DFT results

| formula | symmetry | system | measured | method | remark | result |
|---|---|---|---|---|---|---|
| InAlN2 | Pm | Si substituting for N (site 3 of 8), 1 in 16 | Al0.5In0.5N (alloy, wurtzite, P63mc): optical gap 2.56 eV (film, sputtered on sapphire, degenerate n-type 10^20-10^21 cm-3, Burstein-Moss shifted) | DD-PBE0 | doubtful | calculated largest spacing between adjacent energy levels near the Fermi level 0.543 eV |
| trigonal Rb3NaBe2F8 | P-3m1 | neutral F vacancy (V_F) (5-fold site), supercell size: 28 atoms | - | r2SCAN+D4 | - | net magnetic moment of the simulation cell (spin only) 1 Bohr magnetons; largest local spin magnetic moment μ_spin 0.051 Bohr magnetons |